Calculated properties

According to RPBE//rev-vdW-DF2, the reaction RuO2* → RuO* + O* on Al-terminated RuAl(100) (remark: this method puts whole depositions too far uphill) has an energy of reaction with all species adsorbed separately of 0.15 eV. At the PBE0-D3(BJ) level, the gas-phase reaction Al(C2H5)Cl2 → AlHCl2 + C2H4 shows a transition-state imaginary frequency, given as a positive number of 662 1/cm, a C-H bond length in the transition state (breaking bond) of 1.737 angstrom, an Al-C bond length in the transition state (breaking bond) of 2.094 angstrom and a forming Al-H bond distance at the TS of 1.654 angstrom.